Computed values

rearranged form of fluorinated wurtzite ZnO(10-10), with F, recoil ejection of ZnF from the surface, kick along the outward normal to the group ZnF as a whole with ligands that it shared with its neighbours, which has 3 Zn-F, 1 Zn-O and 1 F-Zn bonds to the surface and whose Zn lies 1.34 Å below the highest atom, 1.34 nm² cell at 0 K, one trajectory after a recoil of 6.119 eV, the departing fragment being the kicked atoms with any ligands that hung on them, less any that have broken away by r2SCAN molecular dynamics (remark: may be off, as the trajectory didn't conserve energy well) -> force pulling the departing fragment back (at 15.28 fs) 4.16 eV/Å, force pulling the departing fragment back (at 32.36 fs) 2.06 eV/Å, force pulling the departing fragment back (at 53.36 fs) 1.37 eV/Å, force pulling the departing fragment back (at 74.36 fs) 0.80 eV/Å, force pulling the departing fragment back (at 104.36 fs) 2.23 eV/Å, force pulling the departing fragment back (at 146.36 fs) 1.85 eV/Å
Ge, C_Ge-P_Ge associate, net magnetization 1 μB (q = 0), 0 μB (q = -1) by HISS + one-dimensional multiphonon theory with HSE06 coupling (remark: the pair isn't bound at some charges; such values missed their lab check badly, and real capture can be far faster) -> direct multiphonon capture cross-section at 300 K (electron capture at charge 0) 8.8e-15 cm²